- Mo(110) with half a monolayer of O adsorbed at three-fold hollows in a (2×1) pattern, surface Mo atom (bonded to O and 10 Mo, and to O of the adsorbate; 1.1 Å below the adsorbate-free surface's top heavy atom; one of 2 alike) beside reacted SiMe3(OMe) (split into C3H9Si (on O) and CH3O (on Mo)), at a coverage of 0.89/nm²: PBEsol ΔSCF on r²SCAN+rVV10 geometries (remark: its lab check passed, but had no case like this; other products may be lower) core-level Mo 3d5/2 binding energy (from the Fermi level, calibrated to one measured line) 228.11 eV, core-level Mo 3d5/2 binding-energy shift (relative to the substrate's own line) 0.21 eV